{"compound": "a-Si₃N₄ surface bearing 4.3 NH₂ groups and 4.3 NH groups per nm²", "system": "reaction [C2H3O2]* + WCl5 → Cl* + [C2H3O2]WCl4 at a full inhibitor layer of acetic acid (bound by AcOH + NH2* → C2H3O2* + NH3; 4.3 per nm²), less one molecule per cell,, 1.16 nm² cell", "method": "HSE06-D3(BJ)//r2SCAN+rVV10", "remark": "not checked against measurements; its edge-sharing tetrahedra may be unusually reactive; one patch of a glass that a learned potential made; the slab has a lower form", "transition-state energy (relative to the separated reactants) [eV]": 0.77, "activation barrier (from the adsorbed state) [eV]": 2.07, "reaction energy (from the separated reactants to the adsorbed products) [eV]": -0.73, "reaction energy (from the separated reactants to the separated products) [eV]": -0.18}
{"compound": "SiO₂ (amorphous)", "system": "reaction Si-O + CH3OH → Si-OCH3 + H-O of one molecule with one Si-O bond, at one 1.63 Å bond picked for a low transition state, with the attacked Si bonded to 4 O, and the leaving O to 2 Si at an angle of 125° to the bond", "method": "rev-vdW-DF2 on r2SCAN+rVV10 geometries", "remark": "barely checked against measurements; a learned potential made the glass; probably about 0.2 eV too low, to judge by coupled cluster on molecules", "transition-state energy (relative to the free gas and the empty glass) [eV]": 0.30, "activation barrier (from the molecule's lowest state beside the bond) [eV]": 0.47}
{"compound": "bare W(110)", "system": "reaction Ru(EtCp)(NC4H4) → Ru(EtCp)* + NC4H4* (Ru(EtCp)(NC4H4) = (ethylcyclopentadienyl)(pyrrolyl)ruthenium), 1.13 nm² cell", "method": "optB88-vdW//r2SCAN+rVV10", "remark": "r2SCAN+rVV10 missed its lab check on barriers; a higher saddle may lie on the way", "transition-state energy (relative to the separated reactants) [eV]": -3.79}
{"compound": "clean copper (111) surface", "system": "reaction RuCp2 → C10H9Ru* + H* (by C-H scission; RuCp2 = bis(cyclopentadienyl)ruthenium) at a full inhibitor layer of 3-hexyne (bound by hexyne → C6H9* + ½ H2; 2.7 per nm²), less one molecule per cell,, 1.48 nm² cell", "method": "r2SCAN+rVV10", "remark": "not checked against measurements; an unconfirmed saddle; the inhibitors move aside, over an unknown barrier", "transition-state energy (relative to the separated reactants) [eV]": 0.43, "activation barrier (from the adsorbed state) [eV]": 1.33, "shift of the transition-state energy by the inhibitor (inhibited less uninhibited surface, each at its best site) [eV]": 0.21}
{"compound": "amorphous Al₂O₃ with 7.2 OH/nm²", "system": "reaction [C4H10O3P]* + Mo(cht)(CO)3 → [C4H10O3P]Mo(cht)(CO)2* + CO (Mo(cht)(CO)3 = tricarbonyl(cycloheptatriene)molybdenum) at a full inhibitor layer of butylphosphonic acid (bound by BuPO3H2 + OH* → PC4H10O3* + H2O; 5.4 per nm²), 1.11 nm² cell", "method": "r2SCAN+rVV10", "remark": "not checked against measurements; a higher saddle may lie on the way; from a constrained structure, not a true saddle; one patch of a glass that a learned potential made; the reference layer relaxed to a lower form; the slab has a lower form", "transition-state energy (relative to the separated reactants) [eV]": 2.13, "activation barrier (from the adsorbed state) [eV]": 2.90}
{"compound": "OH-terminated a-MoO₃ (4.1 OH/nm²) as a model for molybdenum native oxide", "system": "reaction Hf(NMe2)4 → Hf(NMe2)3* + NMe2* (Hf(NMe2)4 = tetrakis(dimethylamido)hafnium) at a full inhibitor layer of ethanol (bound by EtOH + OH* → C2H5O* + H2O; 3.4 per nm²), less one molecule per cell,, 1.46 nm² cell", "method": "HSE06-D3(BJ)//r2SCAN+rVV10", "remark": "not checked against measurements; from a constrained structure, not a true saddle; one patch of a glass that a learned potential made", "transition-state energy (relative to the separated reactants) [eV]": -1.49, "shift of the transition-state energy by the inhibitor (inhibited less uninhibited surface, each at its best site) [eV]": -0.68}
{"compound": "amorphous Ta₂O₅ with 4.7 OH/nm²", "system": "reaction [C5H7O2]* + MoCl5 → Cl* + [C5H7O2]MoCl4* at a full inhibitor layer of acetylacetone (enol) (bound by Hacac + OH* → C5H7O2* + H2O; 3.1 per nm²), less one molecule per cell,, 1.27 nm² cell", "method": "optB88-vdW//r2SCAN+rVV10", "remark": "not checked against measurements; one patch of a glass that a learned potential made; the slab has a lower form", "transition-state energy (relative to the separated reactants) [eV]": -0.13, "activation barrier (from the adsorbed state) [eV]": 1.41}
{"compound": "amorphous HfO₂ with 6.7 OH/nm²", "system": "reaction [C6H5N]H* + Hf(NMe2)4 → [C6H5N]Hf(NMe2)3* + HNMe2 (Hf(NMe2)4 = tetrakis(dimethylamido)hafnium) at a full inhibitor layer of aniline (bound by aniline + OH* → C6H6N* + H2O; 4.2 per nm²), 1.19 nm² cell", "method": "r2SCAN+rVV10", "remark": "not checked against measurements; a higher saddle may lie on the way; an unconfirmed saddle; one patch of a glass that a learned potential made", "transition-state energy (relative to the separated reactants) [eV]": 1.00, "activation barrier (from the adsorbed state) [eV]": 1.72}
{"compound": "clean ruthenium (0001) surface", "system": "reaction [C4H9S]* + MoCl5 → Cl* + [C4H9S]MoCl4 at a full inhibitor layer of butanethiol (bound by BuSH → C4H9S* + ½ H2; 5.7 per nm²), 1.57 nm² cell", "method": "rev-vdW-DF2//r2SCAN+rVV10", "remark": "not checked against measurements; the top may be a constrained point on the way into the layer", "transition-state energy (relative to the separated reactants) [eV]": 1.26}
{"compound": "CH₂-bridged OSG (SiCOH) with CH₂ at 25% of the bridging sites (modeled as Si₃₂C₁₆O₄₈H₃₂)", "system": "reaction Si-C + HCl → Si-Cl + H-C of one molecule with one Si-C bond, at one 1.9 Å bond picked for a low product, with the attacked Si bonded to 1 O and 3 C, and the leaving C to 2 H and 2 Si at angles of 108°, 109° and 117° to the bond", "method": "r2SCAN+rVV10", "remark": "barely checked against measurements; the glass is a bond-switching model; probably about 0.2 eV too low, to judge by coupled cluster on molecules", "transition-state energy (relative to the free gas and the empty glass) [eV]": 2.05, "activation barrier (from the molecule's lowest state beside the bond) [eV]": 2.29}
{"compound": "bare TiN(100)", "system": "reaction [C4H9O3P]H* + Hf(NMe2)4 → [C4H9O3P]Hf(NMe2)3* + HNMe2 (Hf(NMe2)4 = tetrakis(dimethylamido)hafnium) at a full inhibitor layer of butylphosphonic acid (bound by BuPO3H2 → PC4H10O3* + ½ H2; 5.6 per nm²), less one molecule per cell,, 1.78 nm² cell", "method": "rev-vdW-DF2//r2SCAN+rVV10", "remark": "not checked against measurements; an unconfirmed saddle", "transition-state energy (relative to the separated reactants) [eV]": 1.49, "activation barrier (from the adsorbed state) [eV]": 2.00}
{"compound": "AlN(0001) with a mixed 3:1 NH₂:NH₃ termination, one group on every top Al atom", "system": "reaction N-H* + MoO2Br2 → N-MoOBr2(OH)*, 1.00 nm² cell", "method": "r2SCAN+rVV10", "remark": "this method missed its lab check on barriers; a lower path may exist; a proton moves first, over the path's highest saddle; other bonds change too; the polar slab has an unscreened field", "transition-state energy (relative to the separated reactants, after a proton's move) [eV]": -0.65}
{"compound": "amorphous InGaZnO₄ with 6.9 OH/nm²", "system": "reaction O-[C3H9Si]* + Hf(NMe2)4 → O-Hf(NMe2)3* + [C3H9Si]NMe2 (Hf(NMe2)4 = tetrakis(dimethylamido)hafnium) at a full inhibitor layer of (dimethylamino)trimethylsilane (bound by SiMe3(NMe2) + H* → SiC3H9* + C2H7N; 3.4 per nm²), less one molecule per cell,, 1.16 nm² cell", "method": "optB88-vdW//r2SCAN+rVV10", "remark": "not checked against measurements; one patch of a glass that a learned potential made; the slab has a lower form", "transition-state energy (relative to the separated reactants) [eV]": 1.51, "activation barrier (from the adsorbed state) [eV]": 2.57, "reaction energy (from the separated reactants to the adsorbed products) [eV]": 0.90, "reaction energy (from the separated reactants to the separated products) [eV]": -0.11}
{"compound": "SiOₓ (amorphous, x = 1.5, cell formula Si₄₄O₆₆)", "system": "reaction Si-Si + NH3 → Si-NH2 + H-Si of one molecule with one Si-Si bond, at one 2.29 Å bond picked as typical, with the attacked Si bonded to 2 O and 2 Si, and the leaving Si to 1 O and 3 Si at angles of 101°, 104° and 110° to the bond", "method": "rev-vdW-DF2 on r2SCAN+rVV10 geometries", "remark": "barely checked against measurements; the glass is a bond-switching model; other bonds change too; probably about 0.2 eV too low, to judge by coupled cluster on molecules", "transition-state energy (relative to the free gas and the empty glass) [eV]": 2.57, "activation barrier (from the molecule's lowest state beside the bond) [eV]": 3.14}
{"compound": "clean molybdenum (110) surface", "system": "reaction MoCp2H2 → MoH(C5H5)2* + H* (MoCp2H2 = bis(cyclopentadienyl)dihydridomolybdenum) at a full inhibitor layer of aniline (bound by aniline → C6H6N* + ½ H2; 2.6 per nm²), less one molecule per cell,, 1.54 nm² cell", "method": "r2SCAN+rVV10", "remark": "not checked against measurements", "transition-state energy (relative to the separated reactants) [eV]": -1.97, "activation barrier (from the adsorbed state) [eV]": 0.24, "shift of the transition-state energy by the inhibitor (inhibited less uninhibited surface, each at its best site) [eV]": 1.30, "reaction energy (from the separated reactants to the adsorbed products) [eV]": -2.59}
{"compound": "borophosphosilicate glass with three B and two P to 14 Si (modelled as Si28B6P4O75)", "system": "reaction Si-O + HF → Si-F + H-O of one molecule with one Si-O bond, at one 1.61 Å bond picked as typical, with the attacked Si bonded to 4 O, and the leaving O to 2 Si at an angle of 150° to the bond", "method": "r2SCAN+rVV10", "remark": "barely checked against measurements; the glass is a bond-switching model; probably about 0.2 eV too low, to judge by coupled cluster on molecules", "transition-state energy (relative to the free gas and the empty glass) [eV]": 0.97, "activation barrier (from the molecule's lowest state beside the bond) [eV]": 1.42}
{"compound": "bare C54-TiSi2(001)", "system": "reaction Hf(NMe2)4 → C8H23HfN4* + H* (by C-H scission; Hf(NMe2)4 = tetrakis(dimethylamido)hafnium) at a full inhibitor layer of butylphosphonic acid (bound by BuPO3H2 → PC4H10O3* + H*; 3.8 per nm²), less one molecule per cell,, 1.57 nm² cell", "method": "r2SCAN+rVV10", "remark": "not checked against measurements; the slab has a lower form", "transition-state energy (relative to the separated reactants) [eV]": 0.15, "activation barrier (from the adsorbed state) [eV]": 1.06, "shift of the transition-state energy by the inhibitor (inhibited less uninhibited surface, each at its best site) [eV]": 2.61, "reaction energy (from the separated reactants to the adsorbed products) [eV]": -0.32}
{"compound": "OH-containing amorphous SiO₂ (OH/Si molar ratio 1/6, cell composition Si₃₆O₇₅H₆)", "system": "reaction Si-OH + HF → Si-F + H2O of one molecule with one Si-OH bond, at one 1.62 Å bond picked for a low transition state, with the attacked Si bonded to 4 O, and the leaving O to 1 H and 1 Si at an angle of 118° to the bond", "method": "PBE0-D3(BJ) on r2SCAN+rVV10 geometries", "remark": "barely checked against measurements; the glass is a bond-switching model; probably about 0.2 eV too low, to judge by coupled cluster on molecules; the highest of 2 saddles", "transition-state energy (relative to the free gas and the empty glass) [eV]": 0.47, "activation barrier (from the molecule's lowest state beside the bond) [eV]": 0.97}